{"compound": "amorphous form of InGaZnO₄", "system": "In atom (bonded to 5 O; 3.69 Å from the defect) at interstitial H (charge -1; as H on metal; nearest metals Ga at 1.6 Å, Zn at 2.0 Å, Ga at 2.8 Å, In at 3.0 Å and Ga at 3.3 Å)", "method": "r2SCAN meta-GGA", "remark": "such values missed their lab check, which had only other elements; a learned potential made the glass; usually not the lowest form at this charge; includes a lasting rearrangement of the glass", "quadrupole coupling constant C_Q of ¹¹⁵In [MHz]": -165, "electric-field-gradient (EFG) asymmetry η": 0.59}